Computed values

H2O adsorbed on a full inhibitor layer of methanethiol (bound by MeSH → CH3S* + ½ H2; 6.1 per nm²) on bare (111) face of copper (simulation cell cross-section 1.48 nm²) was studied in r2SCAN+rVV10, where its nearest-neighbor distance from the molecule's H to surface S equals 2.38 Å and its net Bader charge of the adsorbed molecule equals -0.03 e. Within r2SCAN+rVV10//rev-vdW-DF2, the reaction RhCp(CO)2* → Rh(cyclo[CCHCHCHCH])(CO)2* + H* on Al/Rh-terminated RhAl(110) (remark: the same calculation in rev-vdW-DF2 missed its lab check) is found to have an activation barrier relative to the adsorbed reactant of 0.72 eV and an energy of the activated complex relative to the reactant in the gas phase of -2.26 eV. Within PBE0-D3(BJ)//ωB97X-D3(BJ), the EI fragmentation In(SiH₃)₂ + e⁻ → [SiH₃]⁺ + In(SiH₃) + 2e⁻ (gas phase) (remark: not checked against measurements) is found to have a thermochemical threshold E_th(0 K) of 9.52 eV. Within r2SCAN+rVV10//rev-vdW-DF2, the CC(C)O/Mo(111) adsorption system (remark: the same calculation in rev-vdW-DF2 missed its lab check) is found to have a formation energy taking CH₄(g), H₂O(g) and H₂(g) as reference states of 3.51 eV. Within HSE06 on r2SCAN geometries, an O atom (neighbours Ga at 1.83 Å (which has 3 O), In at 2.07 Å (5 O), In at 2.28 Å (6 O); 3.05 Å from the defect) at an O vacancy (charge +1; the missing O was bonded to 1 In and 2 Ga; nearest metals Ga at 1.8 Å, Ga at 1.8 Å, In at 2.5 Å, Ga at 3.0 Å and Zn at 3.2 Å) in amorphous In-Ga-Zn-O (In:Ga:Zn = 1:3:2) (remark: not checked against measurements; a learned potential made the glass; this form is never the stable one in HSE06) is found to have an oxygen-17 isotropic hyperfine coupling (HFC) of -28.8 MHz, a smallest-magnitude principal value of the ¹⁷O hyperfine tensor of -14.1 MHz, an intermediate-magnitude ¹⁷O A-tensor principal component of -14.8 MHz and a largest-magnitude ¹⁷O A-tensor principal component of -57.5 MHz. TiN in Fm-3m (in compression along [100], other stresses relaxed) was studied in r2SCAN (remark: past the first instability in r2SCAN), where its bond distance r_Ti–N (bond stretched most by the load, compressive strain 14%) equals 2.185 Å, its bond distance r_Ti–N (bond stretched most by the load, compressive strain 16%) equals 2.199 Å, its bond distance r_Ti–N (bond stretched most by the load, compressive strain 18%) equals 2.219 Å, its bond distance r_Ti–N (bond stretched most by the load, compressive strain 20%) equals 2.235 Å, its bond distance r_Ti–N (bond stretched most by the load, compressive strain 22%) equals 2.253 Å and its bond distance r_Ti–N (bond stretched most by the load, compressive strain 24%) equals 2.278 Å. An In atom (bonded to 6 O; 3.99 Å from the defect) at an O vacancy holding one H (charge +1; as H on metal; the missing O was bonded to 4 In; nearest metals In at 1.8 Å, In at 2.6 Å, In at 2.6 Å, In at 3.6 Å and In at 3.6 Å) in a-In₂O₃ was studied in HSE06 on r2SCAN geometries (remark: such values missed their lab check, which had only other elements; a learned potential made the glass; includes a lasting rearrangement of the glass), where its ¹¹⁵In C_Q equals 129 MHz. One impact of a neutral 6.8 eV Xe atom on uncovered Pt(111) substrate (θ_i = 45° from the normal, impact parameters b_1 = 1.08 Å and b_2 = 1.87 Å (both top-layer Pt), T_s = 0 K) was studied in r2SCAN molecular dynamics (remark: not checked against measurements; one trajectory, not a mean), where its kinetic energy of the reflected xenon atom equals 3.87 eV, its final-to-initial energy ratio of scattered Xe equals 56.9 %, its angle between the outgoing direction of the reflected Xe and the surface normal equals 53 deg and its deflection angle of the reflected Xe from its incoming direction equals 83 deg. Within HSE06 on r2SCAN+rVV10 geometries, wurtzite AlN with 16.7% In on the cation sublattice ((0001) thin film under +2% biaxial strain, one quasirandom Al₄₀In₈N₄₈ supercell) (remark: this method missed its lab check) is found to have a computed bandgap energy (counting any defect levels) of 3.91 eV. Within HSE06-D3(BJ)//r2SCAN+rVV10, the reaction Ga* + 3 F* + 2 SiCl4(g) → Ga vacancy + GaFCl2(g) + 2 SiFCl3(g) at a top Ga atom (originally bonded to 5 F) on GaF₃(011̄2) (5-fold-coordinated site) (2.01 nm^2 surface supercell) (remark: r2SCAN+rVV10 missed its lab check on which materials etch) is found to have a ΔE_overall per atom removed of 2.44 eV. A C atom (in C3H9HfO3; bonded to 3 H and O; C-O 1.45 Å) of reacted Hf(OMe)4 (split into C3H9HfO3 (on O and Si) and CH3O (on Si)) on dried a-SiO₂ with strained, exposed Si atoms and 1.4 free OH groups per nm² (coverage 0.69 × 10¹⁴ cm⁻²) was studied in PBEsol ΔSCF on r2SCAN+rVV10 geometries (remark: not checked against measurements; one small patch, and a learned potential made the glass; the surface is metastable, as it has a lower form; other products may be lower), where its C 1s binding energy shift relative to C bonded to 3 H and O in gas-phase Hf(OMe)4 equals 0.73 eV. the TaI₅···HCOOH precursor complex on the gas-phase protolysis pathway to Ta(HCOO)I₄ + HI (2S+1 = 1) was studied in PW6B95-D3(BJ)//ωB97X-D3(BJ) (remark: not checked against measurements), where its enthalpy minus the summed enthalpies of the isolated reactants, all at 298 K equals -71.1 kJ mol⁻¹. The point defect Ga_B in cubic AsB in F4̄3m, #216 was studied in DD-RSH-CAM, where its d_NN(Ga–As) at q = 0 equals 2.28 Å and its displacement of Ga from the lattice site in charge state 0 equals 0.02 Å. the surface step CH₂C(C)CH₂* + O* → CH₂C(C)CH* + OH* on the (101̄5) face of ruthenium was studied in RPBE//rev-vdW-DF2 (remark: not checked against measurements), where its reaction energy E_rxn, non-interacting separate adsorbates equals 0.95 eV. Within r2SCAN+rVV10, an O atom (in C9H24HfN3O3; bonded to 2 O, and to Hf of the surface) of the adsorbed product of the step O-Hf(NEtMe)3* + O3 → O-Hf(NEtMe)2(NMeCHMe-OOOH)* (earlier: Hf(NEtMe)4 binds at O-H and loses NEtMe as HNEtMe) on hydroxylated monoclinic HfO₂ (1̄11) facet with 2.3 terminal OH and 2.3 μ-OH groups per nm² (coverage 0.76 × 10¹⁴ cm⁻²) (remark: the product may have lower forms) is found to have a shortest O–O bond length of 1.41 Å, a length of the longest oxygen–oxygen bond of 1.48 Å, a r(O_ads–Hf_surf) of 2.40 Å and a Δz above the uppermost heavy atom of the adsorbate-free surface of 0.7 Å. the gas-phase reaction e + ReH₂ → ReH + H⁺ + 2e was studied in PBE0-D3(BJ)//ωB97X-D3(BJ) (remark: not checked against measurements; a ground state's spin is unsure), where its thermochemical threshold E_th(0 K) equals 16.34 eV. an m-ZrO₂ (1̄11) slab in vacuum (P21/c, 2 cation layers) (lattice relaxed parallel to the surface, original as-cut areas, both faces bare) was studied in r2SCAN+rVV10 (remark: not checked against measurements), where its lower principal in-plane strain from the bulk's lattice (positive if tensile) equals -3.26 %, its higher principal in-plane strain from the bulk's lattice (positive if tensile) equals -2.37 % and its energy gained by relaxing the in-plane lattice equals 54.0 meV per cation. ZnO(101̄0)-supported Ru_2 (clean surface, wurtzite phase) was studied in r2SCAN+rVV10 (remark: this method missed its lab check; reactions weren't searched for, so a lower one may exist), where its energy of a surface-bond-breaking form relative to the ground-state intact form equals -0.63 eV. monoclinic ZrO₂ (P21/c) alloyed with Y and Nb at 6.25% and 6.25% of the metal sites, respectively (zero pressure, one Zr₂₈Y₂Nb₂O₆₄ SQS) was studied in HSE06 on r2SCAN+rVV10 geometries (remark: not checked against measurements), where its HOMO energy relative to the polar Pca2_1 phase, anion-aligned equals -0.02 eV and its conduction-band-minimum shift from the polar Pca21 phase's value, anion-aligned equals -0.11 eV. the gas-phase reaction e + OsO₃F → OsO₃ + F⁺ + 2e was studied in r2SCAN-D4//ωB97X-D3(BJ) (remark: not checked against measurements), where its thermochemical threshold E_th(0 K) equals 20.62 eV. Within r2SCAN+rVV10, the antipolar o-phase of Hf₀.₅Zr₀.₅O₂ with space group P 2_1/b 2_1/c 2_1/a (Pbca) (epitaxially strained to the (001) plane of the polar phase at +3% biaxial strain, in its own lowest-energy orientation, single Hf₁₆Zr₁₆O₆₄ SQS) is found to have a cell volume per cation of 34.32 Å³ and a mean in-plane stress (tensile positive) of 11.4 GPa. Be-doped rutile TiO₂ with 1 Be replacing Ti and 1 O vacancy per 8 formula units (lowest-energy arrangement identified, unstressed, P1, a ≤ b in the ideal rutile setting, single-domain constant-strain response at 0 K) was studied in LDA (remark: the same calculation in r2SCAN+rVV10 missed its lab check; the cell is polar, so this may be a frozen ferroelectric's response; undoped rutile TiO2 comes out much too soft), where its mean static relative permittivity equals 47.1, its zero-frequency relative permittivity along a equals 43.4, its static relative permittivity along the b axis equals 46.3 and its static permittivity parallel to the c axis equals 51.7. Within RPBE//rev-vdW-DF2, Cu(dmap)2 adsorbed on Al-terminated θ-CuAl2(001) precovered with 1.1 dmap per nm² (1.83 nm² cell, dmap: 1-dimethylamino-2-propoxide) (remark: the same calculation in rev-vdW-DF2 missed its lab check on clean surfaces; the surface itself rearranges) is found to have an adsorption energy E_ads (negative = bound) of -1.72 eV and an adsorption energy relative to that on the clean surface (positive = destabilized) of 0.96 eV. A Ga atom (neighbours O at 1.81, 1.82 and 1.92 Å; H at 1.66 Å; nearest metal Zn at 3.05 Å; 1.66 Å from the defect) at an O vacancy holding two H (charge 0; as two H on metals; the missing O was bonded to 2 In and 1 Ga; nearest metals Ga at 1.9 Å, In at 2.0 Å, In at 2.5 Å, Zn at 3.1 Å and Ga at 3.4 Å) in amorphous InGaZnO₄ quenched at 3 K/ps was studied in HSE06 on r2SCAN geometries (remark: such values missed their lab check; a learned potential made the glass), where its ⁷¹Ga C_Q equals -18.4 MHz and its electric-field-gradient (EFG) asymmetry η equals 0.48. Within HSE06, a V_Si-In_Si pair in c-Si (charge -2, spin 1/2, about C2h symmetry, nucleus: In with 6 Si at 2.81 to 2.83 Å, part of the defect, 2.83 Å from the atom with the most spin) (remark: the isotropic part lacks core polarization) is found to have a ¹¹⁵In isotropic hyperfine constant of -340 MHz and a ¹¹⁵In dipolar hyperfine coupling T (A∥ = A_iso + 2T) of 5.87 MHz. Within ωB97M-V//ωB97X-D3(BJ), gaseous Hf(GeH3)Cl2 (name: dichloro(germyl)hafnium) (remark: not checked against measurements) is found to have an adiabatic ionization energy (AIE) of 7.37 eV. Within HSE06, a V_Si-B_Ge pair in zinc-blende Si₀.₅Ge₀.₅ (an ordered alloy, charge -1, spin 1, about C3v symmetry, nucleus: B with 3 Si at 2.04 Å, part of the defect, 4.22 Å from the atom with the most spin) (remark: the ground state is unsure; in a test radical the isotropic part was over 25% off the all-electron value) is found to have an a_iso(¹¹B) of -0.42 MHz and a b(¹¹B) (A∥ = a + 2b) of -0.28 MHz. SiClOH* on Si-terminated t-WSi₂(112) was studied in r2SCAN+rVV10//rev-vdW-DF2 (remark: the same calculation in rev-vdW-DF2 missed its lab check), where its formation energy relative to H₂O(g), SiH₄(g), HCl(g) and H₂(g) equals -2.50 eV. Within r2SCAN, orthorhombic scandium copper germanide Sc₃Cu₄Ge₄ in Immm, #71 (lattice parameters a < b < c) is found to have a lattice parameter a of 4.004 Å, a b of 6.509 Å and a unit cell dimension c of 13.280 Å. orthorhombic K₂SnBi intermetallic in Pbcm, #57 (structure optimized with r2SCAN, axes chosen so that b > a > c) was studied in HSE06 (remark: without dispersion, so weakly bound layers or chains may lie too far apart; this method found a gap on its coarse mesh, which may be false), where its ballistic conductance per unit area across the (111) plane equals 0.117 ×10¹⁵ S/m². An O atom (bonded to 2 In, 1 Ga and 1 Zn at 1.85 to 2.31 Å) in amorphous In-Ga-Zn-O (In:Ga:Zn = 3:1:2) (quenched sample no. 2, free of defects) was studied in HSE06 on r2SCAN geometries (remark: such values missed their lab check; a learned potential made the glass), where its nuclear quadrupole coupling constant C_Q of ¹⁷O equals 2.56 MHz. gaseous SnH3(OH) (name: trihydrido(hydroxo)tin) was studied in binary-encounter-Bethe (BEB) theory on Hartree-Fock orbitals with an ωB97M-V threshold (remark: not checked against measurements), where its electron collisional ionisation rate coefficient in a Maxwellian plasma with kT_e = 2 eV equals 1.3e-16 m³/s, its electron collisional ionisation rate coefficient in a Maxwellian plasma with kT_e = 3 eV equals 1.2e-15 m³/s, its electron collisional ionisation rate coefficient in a Maxwellian plasma with kT_e = 5 eV equals 8.5e-15 m³/s and its electron collisional ionisation rate coefficient in a Maxwellian plasma with kT_e = 10 eV equals 4.6e-14 m³/s.